Computed values

Fe3NiAs4 [Pm, #6] by r2SCAN -> energy of formation -0.13 eV per atom
NaPF6 [R-3, #148] by PBE -> energy of formation -2.72 eV per atom
CuCo2(CN)3 [Cmc21, #36] by r2SCAN -> energy of formation 0.44 eV per atom
Na2Ge3As2O12 [R-3, #148] by r2SCAN -> energy of formation -1.65 eV per atom
Cs3AuC4 [R-3m, #166] by HSE06 -> energy of formation 0.24 eV per atom
SnSbAsTe [R3m] by rev-vdW-DF2 -> energy of formation -0.13 eV per atom
Yb2NiH6 [I4/mmm, #139] by r2SCAN -> energy of formation -0.54 eV per atom
MnCO3 [P2/c] by r²SCAN+U+rVV10 -> energy of formation -1.80 eV per atom [measured: MnCO3 (rhodochrosite, R-3c): formation enthalpy -889.3 kJ/mol (298 K)]
LaN [Pmmn, #59] by r²SCAN+rVV10 -> energy of formation -1.58 eV per atom [measured: LaN (NaCl type, Fm-3m): formation enthalpy -72 kcal/mol]
Li2PtP [P63/mmc, #194] by r2SCAN -> energy of formation -0.80 eV per atom
B4C [R-3m, #166] by r²SCAN+rVV10 -> energy of formation 1.12 eV per atom [measured: B4C (rhombohedral, R-3m): formation enthalpy -72 kJ/mol (298 K)]
BaReN3 [Pbcm] by PBE -> energy of formation -0.52 eV per atom
MgTiCu2 [P4/nmm, #129] by r2SCAN -> energy of formation -0.08 eV per atom
SrMnGe [P4/nmm] by r2SCAN -> energy of formation -0.57 eV per atom
KOsO2F2 [I4/mcm, #140] by r²SCAN+rVV10 -> energy of formation -1.98 eV per atom
BP [P63/mmc, #194] by r2SCAN -> energy of formation -0.08 eV per atom [measured: BP (phase not stated): formation enthalpy -27.6 kcal/mol (298 K, crystalline, fluorine bomb calorimetry)]